First-principles data

1. magnesium lead selenide (MgPbSe2) [R3m, No. 160], (11-20) surface plane, film 6.0 angstroms in thickness: sX-LDA conduction band minimum below the vacuum level 3.50 eV
2. Li2TlAsI6 [R-3], (10-10) surface, 8.3 Å film: MS0 conduction band minimum below the vacuum level 4.64 eV
3. Cs2CdGeTe4 (100) [I-42m, No. 121], film 13.5 angstroms in thickness: HISS+SOC conduction band minimum below the vacuum level 3.73 eV
4. potassium vanadium bromide (K2VBr6), thin film exposing the (111) face, approximately 12 Å thick, indexed in the ordered unit cell, with Rb on the outermost K sites: HSE06 (remark: doubtful) conduction band minimum below the vacuum level 4.98 eV
5. SrO [P63/mmc], (10-11) surface, 11.9 Å film: N12-SX conduction band minimum below the vacuum level 2.02 eV [experimental value: SrO (Fm-3m): electron affinity 1 eV]
6. calcium lead bromide (CaPb2Br6) [C2/m, No. 12], 2D form, thickness of 2 layers: rVV10 conduction band minimum below the vacuum level 4.02 eV
7. BaAgSF [P4/nmm], (100) surface, 4.2 Å film: PBEsol conduction band minimum below the vacuum level 2.84 eV
8. ScAlTa2O8 [Cmmm], (100) surface, 9.7 Å film: SOGGA conduction band minimum below the vacuum level 5.87 eV
9. BeP2 (beryllium diphosphide) [P2_1/c, No. 14], (100) surface plane, film 7.9 angstroms in thickness: HSE06 conduction band minimum below the vacuum level 3.76 eV
10. MgHN [Ama2], (110) surface, 3.5 Å film: HSE06 conduction band minimum below the vacuum level 2.11 eV
11. BaS3 (barium trisulfide) [Aea2, No. 41], (100) surface plane, film 13.7 angstroms in thickness: LDA conduction band minimum below the vacuum level 3.46 eV
12. barium europium nickel oxide (BaEu2NiO5) [Immm, No. 71], (100) surface plane, film 3.8 angstroms in thickness: HSE06 (remark: doubtful) conduction band minimum below the vacuum level 2.43 eV